Computed values

[ωB97X-D3(BJ)] gaseous MnCp(CO)(PF3)⁺, quartet, cation of: carbonyl(cyclopentadienyl)(trifluorophosphine)manganese (remark: a ground state's spin is unsure): stockholder (Hirshfeld) charge on Mn = 0.22 e, cyclopentadienyl Hirshfeld charge q(Cp) = 0.32 e, carbonyl ligand Hirshfeld charge q(CO) = 0.18 e, q_Hirshfeld(PF3) = 0.28 e, integrated spin density on the Mn atom (Hirshfeld partitioning) = 2.88, Hirshfeld ρ_spin(Cp) = 0.04